Computed values

compound & space group & system & theory & result \\
\hline
Co$_2$NiGe$_3$(011) surface & #62 & slab: large & the study of adsorption in BEEF-vdW (on RPBE's structures) & spread of the adsorption energy of H over BEEF-vdW's ensemble 0.09 eV; spread of the adsorption energy of Cl over BEEF-vdW's ensemble 0.10 eV; spread of the adsorption energy of H less that of Cl over BEEF-vdW's ensemble 0.12 eV \\
C54 niobium disilicide(311) surface & - & slab: large & the study of adsorption in BEEF-vdW (on RPBE's structures) & spread of the adsorption energy of H over BEEF-vdW's ensemble 0.08 eV \\
Ag$_{48}$In$_{15}$P(0001) surface & #187 & slab: large & the study of adsorption in BEEF-vdW (on RPBE's structures) & spread of the adsorption energy of H over BEEF-vdW's ensemble 0.24 eV; spread of the adsorption energy of Cl over BEEF-vdW's ensemble 0.17 eV; spread of the adsorption energy of H less that of Cl over BEEF-vdW's ensemble 0.20 eV \\
Pt$_4$SnSi$_3$(100) surface & #4 & slab: large & the study of adsorption in BEEF-vdW (on RPBE's structures) & spread of the adsorption energy of H over BEEF-vdW's ensemble 0.05 eV; spread of the adsorption energy of CO over BEEF-vdW's ensemble 0.11 eV; spread of the adsorption energy of H less that of CO over BEEF-vdW's ensemble 0.08 eV \\
ScTa$_2$C$_3$(131) surface & #12 & - & the study of adsorption in BEEF-vdW (on RPBE's structures) & spread of the adsorption energy of H over BEEF-vdW's ensemble 0.09 eV \\
NaCu$_4$Zn$_5$Sn$_2$(001) surface & #127 & slab: large & the study of adsorption in BEEF-vdW (on RPBE's structures) & spread of the adsorption energy of H over BEEF-vdW's ensemble 0.16 eV \\
HfZrS$_3$(10$\bar{1}$) surface & #12 & - & the study of adsorption in BEEF-vdW (on RPBE's structures) & spread of the adsorption energy of H over BEEF-vdW's ensemble 0.16 eV \\
Zr$_3$TiC$_4$(01$\bar{1}$8) surface & #166 & slab: large & the study of adsorption in BEEF-vdW (on RPBE's structures) & spread of the adsorption energy of H over BEEF-vdW's ensemble 0.14 eV; spread of the adsorption energy of N over BEEF-vdW's ensemble 0.23 eV; spread of the adsorption energy of H less that of N over BEEF-vdW's ensemble 0.15 eV \\